DFT-PBE gives tetragonal ordered Sn₀.₅Ge₀.₅ (P4/nmm) an electronic DOS in a window of about ±0.4 eV centered on the Fermi energy of 0.499 states/eV per atom.

DFT-PBE predicts that the NaTl-type LiZn(111) surface (3.5 Å thick) has an E_surf of 1.14 J/m².